1. the reaction Ru(C6H6)* + O* → Ru(cyclo[CCHCHCHCHCH])* + OH* on Ru(0001): harmonic transition-state theory on RPBE//rev-vdW-DF2 log₁₀(k_1/s⁻¹), forward step, per site with θ = 1 for each adsorbed reactant, T = 200 °C -7.4, log₁₀(k_1/s⁻¹), forward step, per site with θ = 1 for each adsorbed reactant, T = 300 °C -3.9, log₁₀(k_1/s⁻¹), forward step, per site with θ = 1 for each adsorbed reactant, T = 400 °C -1.5, log10 of the reverse rate coefficient in s⁻¹ per surface site at 300 °C, for unit coverages of the reacting species 7.3